Calculated properties

gaseous SiF4(py), name: tetrafluoro(pyridine)silicon; r2SCAN-D4//ωB97X-D3(BJ) (remark: not checked against measurements); vertical IE: 10.45 eV; IE_ad (cation made up of loosely associated fragments): 9.10 eV; vertical EA: 0.38 eV; EA (adiabatic): 1.07 eV; vertical detachment energy (VDE) of the anion: 1.81 eV
Al in place of Hf at the 180° domain wall on (010) in polar orthorhombic (Pca21) Hf0.5Zr0.5O2, with the tetragonal pattern kept and the polar layers in register, cations ordered in planes that alternate along c, at +1% biaxial strain across the polar axis, charge -1, defect at (0, 0, 0) of the non-polar parent's cell, one defect per 53 Å² of wall; LDA on r2SCAN+rVV10 geometries (remark: not checked against measurements; the wall slides freely from some places; the wall is held partway through a step, so it depends on the defects' spacing; uncorrected for its images' field, which can attract the wall); defect-to-DW binding energy (positive means attraction): 0.388 eV